We ran r²SCAN on Ni2BiS (space group Pmma) and found that its intermediate principal plasma energy normalized to the largest is 0.52, its fraction of incident solar radiation absorbed by a flat surface is 53 %, its visible light transmission (VLT) at 200 nm film thickness is 0.00 %, its −ε1/ε2 at 555 nm is 0.00, its power reflection coefficient at 555 nm is 44 % and its absolute reflectance anisotropy between polarizations at 555 nm is 19 points. When Zn4Cu4Ca3 (space group Immm, no. 71) is calculated with r²SCAN, the formation energy per atom is -0.16 eV per atom. When Gd2Mn2Si2C (space group C2/m) is calculated with r²SCAN (remark: the magnetic order is undecided), the net magnetization is 2.01 μB per atom. We ran MPB, on r2SCAN+rVV10 with the gap of HSE06 on Mg3In2S6 (space group R3) and found that its minimum pitch between two waveguides at 1310 nm is 1841 nm. We ran HSE on Au2BaSiSe4 (space group I222, no. 23) and found that its smallest vertical energy difference, up to 5 eV, between the electron band and the next band near the conduction band edge in HSE06 is 1.06 eV. When Pt3CdO6 (space group Cmmm, no. 65) is calculated with HSE, the computed direct band gap is 1.21 eV. When SnSc2Sb (space group Cmcm, no. 63) is calculated with the Boltzmann equation for a metal (on r2SCAN's electron-phonon coupling, with PBEsol's spin-orbit correction), the r2SCAN electron mean free path at room temperature, including any spin-orbit correction is 10.1 nm, the r2SCAN electron-phonon resistivity at room temperature, SOC-corrected where applicable is 39.31 uOhm cm, the electrical resistivity of a square nanowire 8 nm wide at room temperature (r2SCAN, with any SOC correction) is 46.1 uOhm cm, the Drude momentum relaxation time of electrons at room temperature in r2SCAN, with any spin-orbit coupling correction included is 19.0 fs, the ρ_max/ρ_min over crystal directions is 2.76 and the electrical resistivity due to phonon scattering at room temperature along the least resistive direction is 25.03 uOhm cm. When MgSnSb2 (space group I-42d) (gap: own) is calculated with r2SCAN+rVV10, with independent particles, the thickness needed to block 193 nm light to OD 3 is 52 nm, the Re(ñ) of the film at 193 nm is 0.93 and the k (film, λ = 193 nm) is 2.16. When Bi2OS2 (space group P4/nmm, no. 129) is calculated with vdW-DF-cx, the mean atomic volume is 21.6 A^3/atom. When GaZnAsS (space group R3m, no. 160) (temperature: 300, mass of: S, mass: 74.9) is calculated with Boltzmann equation in r2SCAN, with S's mass set to 74.9, the directionally averaged κL at room temperature from the r2SCAN phonon BTE with one element's mass altered is 16.68 W m⁻¹ K⁻¹, the maximum directional κL at room temperature from the r2SCAN phonon Boltzmann transport equation with one element's mass modified is 16.91 W m⁻¹ K⁻¹, the lattice thermal conductivity along the least conductive direction at room temperature (BTE, r2SCAN, one element's atomic mass modified) is 16.22 W m⁻¹ K⁻¹, the ratio of κph along the most conductive direction to that along the least conductive at room temperature with one element assigned a different mass (Boltzmann transport, r²SCAN meta-GGA) is 1.04, the orientationally averaged lattice thermal conductivity κl at room temperature with monoisotopic elements and mass substitution on one species (Peierls–Boltzmann equation, r2SCAN) is 17.11 W m⁻¹ K⁻¹ and the mean phonon Γ/ω at room temperature (r2SCAN BTE, atomic mass of one species altered) is 0.91 %. When the (11-20) surface of Fe4CoAl2 (space group R-3m) is calculated with r²SCAN, the E_vac − EF is 4.74 eV. When PbGe2I6 (space group R-3m, no. 166) is calculated with HSE06+D3, the formation energy per atom is -0.43 eV per atom. When the (331) face of AlRhSc2 (space group Fm-3m, no. 225) is calculated with r²SCAN, the E_surf is 1.42 J/m^2. We ran r2SCAN+rVV10 on In2TiMg (space group P4/mmm, no. 123) and found that its mean atomic volume is 20.0 A^3/atom. When the (210) face of AlIn3P4 (space group P-43m, no. 215) is calculated with r²SCAN, the E_surf is 1.04 J/m^2. We ran derived from AMSET without the carriers' screening of phonons (r2SCAN's bands fitted to HSE06's, with spin-orbit coupling), and from the phonons' Boltzmann equation (r2SCAN+rVV10) on MoSeS (space group P-3m1) and found that its maximum n-type thermoelectric figure of merit at 900 K (κL scaled from 300 K) is 0.52. When the (0001) face of Ti3MnSe6 (space group R-3, no. 148) is calculated with r²SCAN, the E_surf is 0.42 J/m^2. We ran r²SCAN on LaYO4 (space group Cm, no. 8) and found that its phononic thermal conductivity κph parallel to the crystallographic a axis at room temperature from the BTE at the r2SCAN level is 9.18 W m⁻¹ K⁻¹, its r2SCAN lattice thermal conductivity κL in the b direction at room temperature from the phonon Boltzmann equation is 9.16 W m⁻¹ K⁻¹, its phonon thermal conductivity along the c axis at room temperature from r2SCAN Boltzmann transport calculations is 6.92 W m⁻¹ K⁻¹, its phonon mean-free-path at a normalised accumulated thermal conductivity of 0.5 at room temperature (Peierls–Boltzmann equation, r²SCAN) is 33.1 nm, its r2SCAN-BTE orientationally averaged lattice thermal conductivity at room temperature in the isotopically pure limit is 8.47 W m⁻¹ K⁻¹ and its four-phonon (4ph) share of scattering among the phonons responsible for heat transport at room temperature from the Peierls–Boltzmann equation in r2SCAN is 4.8 %. When the (11-20) surface of Sc2AlB2 (space group P-6m2) is calculated with r²SCAN, the E_vac − EF is 2.97 eV. We ran r²SCAN on HgAg2GeSe4 (space group I-42m, no. 121) and found that its net magnetization is 0.00 μB per atom. We ran an independent-particle absorption spectrum (r2SCAN, shifted to HSE06's gap) on monoclinic zirconium(IV) oxide (gap: HSE06, wavelength: 589, thickness: 500) and found that its computed optical absorption edge minus bandgap is 0.06 eV, its refractive index at 589 nm is 2.15 and its Δn(589 nm) is 0.085. In the lab, ZrO2 (P21/c) shows a refractive index of 2.2 (baddeleyite, at 589 nm) and a size of the birefringence of 0.07 (baddeleyite, greatest minus least index). When ScLi3O3 (space group R-3, no. 148) is calculated with r²SCAN, the net magnetization is 0.00 μB per atom. When Zn3Sr2Ge (space group Pmm2, no. 25) is calculated with r²SCAN, the current spin polarization (I_maj − I_min)/(I_maj + I_min) is 0.00 %, the minimum plasma frequency over all directions is 3.71 eV, the highest Drude plasma frequency along any direction is 4.25 eV, the ρ0λ is 18.8 10⁻¹⁶ Ω m², the ρ0λ along the optimal transport axis is 16.9 10⁻¹⁶ Ω m² and the resistivity times electron mean free path along the axis where the product is largest is 20.4 10⁻¹⁶ Ω m². We ran GGA-PBEsol on YLi4As2 (space group R-3m, no. 166) and found that its shear modulus G is 46 GPa and its Young's modulus of elasticity is 107 GPa. We ran r²SCAN on Ag2SiO3 (silver metasilicate) (space group P2_12_12_1, no. 19) and found that its D_calc is 6.01 g/cm3, its energy relative to competing phases is 13 meV per atom and its cohesion energy is 4.73 eV per atom. Measurements on it find a density of 6.07 g/cm³ (orthorhombic). When Ti5HfN4 (space group C2/m, no. 12) is calculated with r2SCAN+DMFT at 600 K with no U on the anions, the conductivity spectral weight from 0 to 0.5 eV in DMFT, normalised to its band-theory value is 98 %, the visible light transmittance of a 10 nm metal film (DMFT) is 28 %, the flat-surface solar absorptivity calculated by DMFT is 42.4 %, the DMFT-calculated linear absorption coefficient for 5000 nm light is 30.1 per μm, the DMFT-calculated reflectivity R at λ = 5000 nm is 87 % and the paramagnetic gap from the DMFT optics calculation is 0.0 eV. We ran r2SCANh, of the electrons alone, at long wavelengths on BaMo3O10 (barium trimolybdate) (space group P2_1/c, no. 14) and found that its birefringence magnitude is 0.234 and its refractive index (RI) is 2.039. When Ge2TeSe (space group R3m, no. 160) (temperature: 900, bands: hse06, carriers: electrons, doping: 19) is calculated with strained cells' stresses (r2SCAN+rVV10), the longitudinal elastic constant cl (input to AMSET) is 74 GPa. We ran HSE on CuCd2GaTe4 (space group I-42m) and found that its computed direct band gap is 1.29 eV. We ran r²SCAN on Zr4ScTe8 (space group C2/m, no. 12) and found that its mean atomic volume is 29.9 A^3/atom. We ran r2SCAN+rVV10 on the (210) face of RbIO2F2 (rubidium difluoroiodate) (space group Pca2_1, no. 29) and found that its ionization potential is 7.12 eV. We ran r2SCAN with spin-orbit coupling, by independent particles and with the shift to HSE06's gap, where absorption reaches 1 per μm on BeZnTe2 (space group P-4m2, no. 115) (gap: HSE06, wavelength: 589, thickness: 500) (remark: by direct transitions alone, 0.66 eV above the indirect gap) and found that its photon energy at which the absorption coefficient reaches 1 μm⁻¹ with spin-orbit coupling is 2.89 eV.